DFT results

rev-vdW-DF2 on r2SCAN+rVV10 geometries predicts that one Ne atom in amorphous ZrSiO4 (at one cell's bottleneck, in a ring of 3 Zr, 2 Si and 5 O atoms, centred 1.99 Å from the nearest atom of the undisturbed glass, closest contact Ne to O 2.25 Å) (remark: not checked against measurements; a learned potential made the glass) has a percolation barrier for permeation through the glass, measured from the free gas of 1.86 eV and a migration barrier from the lowest-energy site to the highest saddle point on the most favorable path through the glass of 1.75 eV.
rev-vdW-DF2 on r2SCAN+rVV10 geometries predicts that one Ar atom in amorphous phase of TiSi2O6 (at one cell's bottleneck, in a ring of 1 Ti, 7 Si and 8 O atoms, centred 1.75 Å from the nearest atom of the undisturbed glass, closest contact Ar to O 2.66 Å) (remark: not checked against measurements; a learned potential made the glass) has a percolation barrier for permeation through the glass, measured from the free gas of 1.41 eV and a migration barrier from the lowest-energy site to the highest saddle point on the most favorable path through the glass of 1.69 eV.
r2SCAN on r2SCAN+rVV10 geometries predicts that one Kr atom in amorphous phase of Al2SiO5 (at one cell's bottleneck, in a ring of 5 Al, 1 Si and 6 O atoms, centred 1.09 Å from the nearest atom of the undisturbed glass, closest contact Kr to Al 2.42 Å) (remark: not checked against measurements; a learned potential made the glass; bonds of the glass change) has a percolation barrier for permeation through the glass, measured from the free gas of 5.68 eV.
PBE0-D3(BJ) on r2SCAN+rVV10 geometries predicts that one N2 molecule in a-SiOₓ (x = 1.75, Si40O70 model) (at one cell's bottleneck, in a ring of 7 Si and 6 O atoms, centred 2.38 Å from the nearest atom of the undisturbed glass, closest contact N to O 2.63 Å) (remark: not checked against measurements; the glass is a bond-switching model) has a percolation barrier for permeation through the glass, measured from the free gas of 0.54 eV and a migration barrier from the lowest-energy site to the highest saddle point on the most favorable path through the glass of 0.84 eV.
PBE0-D3(BJ) on r2SCAN+rVV10 geometries predicts that one Ar atom in amorphous phase of SnO2 (at one cell's bottleneck, in a ring of 5 Sn and 5 O atoms, centred 1.1 Å from the nearest atom of the undisturbed glass, closest contact Ar to O 2.54 Å) (remark: not checked against measurements; a learned potential made the glass; bonds of the glass change; a lower path may be missing) has a percolation barrier for permeation through the glass, measured from the free gas of 5.20 eV and a migration barrier from the lowest-energy site to the highest saddle point on the most favorable path through the glass of 3.49 eV.